First-principles data

DFT (r2SCAN) predicts that an O atom (bonded to 2 In and 1 Ga; 3.34 Å from the defect) at interstitial H (charge -1; as H on metal; nearest metals In at 1.8 Å, In at 2.5 Å, In at 2.9 Å, Zn at 3.3 Å and Zn at 3.5 Å) in amorphous In-Ga-Zn oxide (In:Ga:Zn = 4:1:1) (remark: such values missed their lab check; a learned potential made the glass; usually not the lowest form at this charge; includes a lasting rearrangement of the glass; the sign means little, as η is near 1) has an oxygen-17 quadrupolar coupling C_Q of -2.68 MHz and an electric field gradient asymmetry parameter of 0.91. LAK on r2SCAN geometries predicts that an O atom (bonded to 3 Ga at 1.87 to 1.93 Å) (the higher in coupling of 2 such) in amorphous Ga2O3 (defect-free, quenched sample 4) (remark: such values missed their lab check; a learned potential made the glass) has an oxygen-17 quadrupolar coupling C_Q of 4.37 MHz. HSE06 on r2SCAN geometries gives an O atom (bonded to 2 In and 1 Zn; 2.85 Å from the defect) at interstitial H (charge +1; as a hydroxyl; nearest metals Zn at 2.6 Å, Zn at 2.6 Å, Zn at 2.7 Å, In at 2.9 Å and Ga at 3.1 Å) in non-crystalline InGaZnO4 formed by cooling at 270 kelvin per picosecond (remark: such values missed their lab check; a learned potential made the glass) an oxygen-17 quadrupolar coupling C_Q of 4.74 MHz. HSE06 on r2SCAN geometries gives an O atom (bonded to 2 In and 1 Ga; to 3 In and 1 Ga without the defect; 2.83 Å from the defect) at interstitial H (charge -1; as H on metal; nearest metals In at 1.9 Å, In at 2.0 Å, Ga at 2.8 Å, Ga at 3.2 Å and In at 3.4 Å) in amorphous InGaO_x (In/Ga = 3/1) (remark: such values missed their lab check; a learned potential made the glass; usually not the lowest form at this charge) an oxygen-17 quadrupolar coupling C_Q of 5.61 MHz.